Computed values

According to PET-OMat-S (machine-learned potential), neutral V_In in InGaP₂ (space group P3m1) (36-site supercell, all Δμ = 0 relative to the elemental phases) has a defect formation enthalpy ΔHf of 3.7 eV.
At the HSE06@PBE level, chalcopyrite MgSiN₂ (110) (space group I4̄2d) (6.5-Å-thick slab) shows an electron affinity χ of 2.5 eV.
At the PET-MAD-S 1.6 (machine-learned potential) level, F_N (next to 2 Hf and 4 Zr) in HfZrN₂ (space group P4/mmm) (substituted fraction x = 1/16) shows a substitution energy of 0.4 eV.
At the PBE0@PBE level, an ultrathin sheet of Cd₂Br₃Cl shows a calculated bandgap energy of 5.3 eV.
At the optB88-vdW level, WMoN₂ (100) (space group Imm2) (8.6-Å-thick slab) shows a vacuum work function of 4.8 eV.
According to r2SCAN+rVV10, ZrO₂ (100) (space group P4₂/nmc) (5.4-Å-thick slab) has an electron affinity χ of 2.0 eV. Experiment gives ZrO2 (phase not stated) an electron affinity of 2.07 eV.
According to LDA, CaZn₅ (space group P6/mmm) (remark: doubtful: it includes the strain energy of another functional's geometry) has a formation energy from the elements of -0.2 eV per atom. Experiment gives it a formation enthalpy of -33 kcal/mol (hexagonal, 298 K).
According to PBE, In3P2As (space group P3m1) has a V/N of 27 A^3/atom.
At the PBEsol level, a (0001)-cut slab of Co (≈12-Å-thick layer) shows a magnetization M of 1.7 μ_B/atom.
According to vdW-DF-C09, Pb₅S₄Se (100) (space group I4/mmm) (4.2-Å-thick slab) has a calculated bandgap energy of 1.6 eV.
At the r2SCAN+rVV10 level, an ultrathin sheet of AuI (space group P4₂/ncm) (1 layer thick) shows an electron effective mass of 1.22 m0.
At the PBEsol level, Ca₂GaSn (010) (space group Amm2) (9.1-Å-thick slab) shows a vacuum work function of 3.0 eV.